First-principles data

[r2SCAN, of the electrons alone, at long wavelengths] LiCaSb (Pnma): birefringence = 0.042, refractive index = 3.010
[r²SCAN] Rb2Cu2TiS4 (P42/mcm): share of the lattice thermal conductivity that is tunnelling between modes in r2SCAN at 300 K = 6 %, ratio of the best direction's lattice thermal conductivity to the worst's at 300 K by the Boltzmann equation in r2SCAN = 1.62, lattice thermal conductivity in its worst direction at 300 K by the Boltzmann equation in r2SCAN = 1.37 W/(m K), mean width of the phonons, as a share of their frequency, in r2SCAN at 300 K = 2.5 %, lattice thermal conductivity in its best direction at 300 K by the Boltzmann equation in r2SCAN = 2.22 W/(m K), free path beyond which half of the heat is carried at 300 K by the Boltzmann equation in r2SCAN = 18.5 nm
[r2SCAN+rVV10] AuTe2I (Pmma): highest plasma frequency = 1.48 eV, ratio of the highest to the middle plasma frequency = 1.1
[r2SCAN+D3] TaAs2S2 (P3m1): calculated band gap = 0.00 eV